We ran DFT-r2SCAN on Ca4MgB3N6 (space group Im-3m) and found that its real relative permittivity (n² − k²) at 633 nm is 2.3 and its ε″(633 nm) is 0.38.

When AgPdF4 (space group #14) is calculated with DFT-r2SCAN, the silver electric field gradient (Vzz) is 5.86 ×10²¹ V/m² and the asymmetry parameter η of the Ag EFG tensor is 0.88.

We ran DFT-r2SCAN on Sr2Pd4Ga3Al (space group P-4m2) and found that its unscreened Drude plasma energy is 4.94 eV, its lowest bare plasma energy over all polarisations is 3.79 eV, its energy of the lowest plasmon mode is 11.70 eV, its −Re(ε)/Im(ε) at a wavelength of 633 nm is 1.2, its solar energy absorption of an opaque layer is 28 % and its T_lum (film thickness 10 nm) is 40 %.

We ran DFT-HSE06 on Ba4CaTe5 (space group #166) and found that its computed bandgap is 2.2 eV.

When CsSbH2Cl8 (space group #2) is calculated with r2SCAN+rVV10, the E_f is -1.1 eV/atom.

We ran r2SCAN+rVV10 on KEuGeS4 (space group #4) and found that its ε2^inter(3 eV) is 0.09 and its ε2^inter(5 eV) is 4.0.

When La2Mg3Pd2 (space group #12) is calculated with DFT-r2SCAN, the resistivity × MFP, worst axis is 32.6 ×10⁻¹⁶ Ω m².

We ran DFT-HSE06 on Cs3HoY2Se6 (space group #12) (remark: 4f levels left out) and found that its computed bandgap is 2.6 eV.

We ran DFT-r2SCAN on Pd2ZrAl (space group P4/mmm) and found that its 4d-projected electron count per Pd site in the occupied bands is 9.3, its normalized first moment of the occupied Pd 4d projected density of states about EF is -3.89 eV, its 4d-projected electron count per Zr site in the occupied bands is 3.0, its normalized first moment of the occupied Zr 4d projected density of states about EF is -2.04 eV, its 3p-projected electron count per Al site in the occupied bands is 2.2 and its normalized first moment of the occupied Al 3p projected density of states about EF is -4.11 eV.

When TlFe(PO4)2 (space group C2/m) is calculated with r2SCAN+U, the average net Bader charge per Tl atom is 1.81 e, the average net Bader charge per Fe atom is 2.06 e, the average net Bader charge per P atom is 3.88 e and the average net Bader charge per O atom is -1.45 e.

When Rh3Te4 (space group #12) is calculated with DFT-r2SCAN, the real relative permittivity (n² − k²) at 633 nm is -2.0 and the ε″(633 nm) is 18.

When ScCrTe4 (space group #74) is calculated with DFT-HSE06, the computed bandgap is 0.0 eV.

When Nb2Te3 (space group #11) is calculated with DFT-r2SCAN, the partial DOS of Nb 4d states at EF per eV and Nb atom is 0.82, the partial DOS of Te 5s states at EF per eV and Te atom is 0.008 and the partial DOS of Te 5p states at EF per eV and Te atom is 0.13.

When LaY3Se4 (space group #194) is calculated with r2SCAN+rVV10, the density of states at the Fermi level is 0.49 per eV per atom.

We ran DFT-r2SCAN on Sc5Si2Bi (space group #140) and found that its V/N is 21 Å3/atom.

When columbite nickel niobate is calculated with r2SCAN+U, the m*_DOS (electrons) is 2.3 m_e, the electron effective density of states (Nc) at room temperature is 8.7e+19 per cm³, the ΔE to next CB (same spin) is 0.00 eV, the E_CBM(opposite spin) − E_CBM is 0.37 eV, the hole effective mass mh* is 3.6 m_e and the effective hole mass for density of states calculations is 6.4 m_e.

We ran DFT-r2SCAN on Sc5Ag3 (space group #123) and found that its V/N is 21 Å3/atom.

We ran DFT-r2SCAN on Mg2Rh3Sn (space group Cmmm) and found that its ε2^inter(0.5 eV) is 24, its ε2^inter(0.75 eV) is 26, its ε2^inter(1 eV) is 26, its ε2^inter(1.25 eV) is 24, its ε2^inter(1.5 eV) is 23 and its ε2^inter(2 eV) is 18.

When Ti2RhGa (space group Cmmm) is calculated with DFT-r2SCAN, the ωp is 4.46 eV, the vF,rms is 4.27 ×10⁵ m/s, the ρ0λ product is 11.3 ×10⁻¹⁶ Ω m², the ωp,min is 3.54 eV, the largest principal value of ωp is 5.23 eV and the ρλ product along the best axis is 8.28 ×10⁻¹⁶ Ω m².

When K2SiSe3 (space group #12) is calculated with r2SCAN+rVV10, the convex hull distance ΔE_hull is 0.0 meV atom⁻¹, the crystal binding energy relative to isolated atoms is 3.59 eV/atom and the mass density is 3.15 g/cm3.

We ran r2SCAN+rVV10 on Rb2Te3 (space group #62) and found that its B0 is 16 GPa.

We ran DFT-r2SCAN on Cu2SiS3 (space group #43) and found that its first-neighbor distance r(Si–S) is 2.09 Å and its first-neighbor distance r(Cu–S) is 2.27 Å.

We ran DFT-HSE06 on RbMgBr3 (space group #194) and found that its computed bandgap is 5.2 eV.

We ran DFT-r2SCAN on Er3FeGe3 (space group #63) and found that its V/N is 20 Å3/atom.